Simulation summary

crystal  case  theory  remark  result
clean p(2×2)-reconstructed Si(100) surface with asymmetric dimers  reaction B2H6 → B2H5* + H*, 1.18 nm² cell  HSE06-D3(BJ)//r2SCAN+rVV10  r2SCAN+rVV10 missed its lab check on barriers; a lower path may exist; other bonds change too  ΔE‡ (from the adsorbed state) 0.04 eV; energy of the transition state with respect to the separated reactants -0.46 eV; largest Ea from a path minimum 0.56 eV
amorphous Al2O3 with 7.2 OH per nm²  reaction O-H* + MoOCl4 → O-MoOCl3* + HCl at a full inhibitor layer of acetylacetone (enol) (bound by Hacac + OH* → C5H7O2* + H2O; 3.6 per nm²), less one molecule per cell,, 1.11 nm² cell, gas at 10 Pa  transition-state theory on optB88-vdW//r2SCAN+rVV10  not checked against measurements; one patch of a glass that a learned potential made; the slab has a lower form; with estimated vibrations  EA (Arrhenius) for volatile product desorption at 400 °C 0.26 eV; log10 k_des (k_des in s⁻¹) for the gaseous product at 400 °C 12.3